DFT results

NbOCl2 (space group C2/m, monoclinic) by HSE06 => calculated lowest direct bandgap 1.74 eV, calculated energy gap including spin-orbit interaction 1.64 eV
Cs4Fe2O5 (space group C2/c, monoclinic) by HSE06 => calculated lowest direct bandgap 3.92 eV
MgMnO4 (space group C222_1, orthorhombic) by HSE06 => calculated lowest direct bandgap 1.58 eV
K3Tl3OsO8 (space group C2/m, monoclinic) by r²SCAN => calculated lowest direct bandgap 0.68 eV, calculated energy gap including spin-orbit interaction 0.56 eV